Calculated properties

Crystal	Symmetry	System	Theory	Median mean free path of heat carriers [nm]	Median vg of heat-carrying phonons [km/s]	Median phonon lifetime (heat-carrying modes) [ps]
orthorhombic Ba2La4CuPtO10	Cmmm, orthorhombic	at T = 600 K	r2SCAN	4.4	2.4	2.3